crystal & space group & functional & result \\
\hline
Sr5In2Ge & I4/mcm & DFT (r2SCAN) & Sr 4d projected DOS at the Fermi level (states/eV per Sr atom) 0.52; In 5s projected DOS at the Fermi level (states/eV per In atom) 0.022; In 5p projected DOS at the Fermi level (states/eV per In atom) 1.05; Ge 4s projected DOS at the Fermi level (states/eV per Ge atom) 0.009; Ge 4p projected DOS at the Fermi level (states/eV per Ge atom) 0.51 \\
PdAg4Au5 & P-1 & DFT (r2SCAN) & mean atomic volume 17.1 Å³ per atom \\
Tl3ErBi2Se6 & C2/m & r²SCAN+rVV10 & EFG V_zz (Bi) -3.11 ×10²¹ V/m²; Bi-site field-gradient asymmetry parameter 0.03; modulus of the bismuth nuclear quadrupole coupling e²Qq/h 31.7 MHz; Bi NQR frequency ν_NQR (highest line) 5.28 MHz \\
RbTlCaBr6 & P-31c & r²SCAN+rVV10 & mean atoms-in-molecules (AIM) basin volume for Rb 29.7 Å^3; mean atoms-in-molecules (AIM) basin volume for Tl 19.6 Å^3; mean atoms-in-molecules (AIM) basin volume for Ca 13.8 Å^3; mean atoms-in-molecules (AIM) basin volume for Br 43.0 Å^3 \\
C14H19NO2 & P21 & r²SCAN+rVV10 & distance between the nearest carbon and hydrogen atoms 1.09 angstrom; distance between the nearest carbon and oxygen atoms 1.23 angstrom; closest C–C contact distance 1.35 angstrom; distance between the nearest carbon and nitrogen atoms 1.35 angstrom \\
Ni2Pd3Cu4 & C2/m & DFT (r2SCAN) & EFG V_zz (Ni) -5.62 ×10²¹ V/m²; Ni-site field-gradient asymmetry parameter 0.03; modulus of the nickel nuclear quadrupole coupling e²Qq/h 22.0 MHz; Ni NQR frequency ν_NQR (highest line) 11.0 MHz \\
PrB3O6 & C2/c & DFT (r2SCAN) & elastic stiffness C46 54.1 GPa \\
alpha-Na2PtO3 & - & DFT (r2SCAN) & m*_DOS (electrons) 3.0 m_e; CB effective density of states at 300 K 1.3e+20 per cm³; E_CB2 − E_CB1 0.11 eV; hole effective mass m_h* 2.2 m_e; density-of-states mass m_d* for holes 5.3 m_e; effective density of states in the valence band at 300 K 3.1e+20 per cm³ \\
TlAg2RuCl8 & P2/m & r²SCAN+rVV10 shifted to the HSE06 gap & principal refractive index at 589 nm (32° from a) 2.38; 589 nm refractive index for polarization 34° off the c-axis 2.96; n (E ∥ b, λ = 589 nm) 3.75 \\
Fe2MoSi & P4/mmm & DFT (r2SCAN) & formation enthalpy -0.06 eV per atom \\
AgBiFe2O6(O2) & P1 & r²SCAN+U & energy above the convex hull 156 meV per atom; crystal density 5.92 g/cm³; formation energy with SOC -0.852 eV per atom \\
Co7Ni2 & P-31m & DFT (r2SCAN) & optical absorption per unit volume of a small spherical particle in water between 400 and 700 nm 13 μm²/μm³; optical absorption per unit volume of a small spherical particle in water between 700 and 1350 nm 3.4 μm²/μm³ \\